Computed values

Compound  Case  Theory  Remark  Result
amorphous Al₂O₃ with 7.2 OH per 100 Å² of surface  reaction OH* + BuNH2 → C4H10N* + H2O (BuNH2 = butylamine), 1.11 nm² cell  r²SCAN+rVV10  one patch of a glass that a learned potential made; the slab has a lower form  transition-state Bader charge of the reacting Al atom 2.58 e; transition-state Bader charge of the reacting O atom -1.29 e; transition-state Bader charge of the reacting N atom -1.42 e; transition-state Bader charge of the reacting H atom 0.58 e
AlN(10-10) passivated with a single NH₂ on every outermost Al and a single H on every outermost N  etch step *Al + *NH2 + HF(g) → *Al-F + NH3(g) (HF turning NH2 into NH3), 0.93 nm² cell  r²SCAN+rVV10  the saddle covers only a later part of the step; charges from the smooth valence density  transition-state Bader charge q of the reacting aluminum atom 2.43 e; transition-state Bader charge q of the reacting nitrogen atom -1.52 e; transition-state Bader charge q of the reacting fluorine atom -0.85 e; transition-state Bader charge q of the reacting hydrogen atom 0.53 e